Computed values

| Crystal | Space group | System | Theory | Computed E_g (direct) [eV] |
|---|---|---|---|---|
| monoclinic ordered Sn₀.₁₂₅Si₀.₈₇₅ | Pm | - | PBE0@PBE | 1.356 |
| cubic perovskite CsCaBr3 | Pm-3m | - | HSE06@PBE | 5.819 |
| GaAl2P2As | Cm | +3% biaxial strain in the (001) plane, other dimensions held | HSE06@PBE | 1.924 |
| cubic KCdCl₃ | Pm3̄m | - | r2SCAN0 | 5.077 |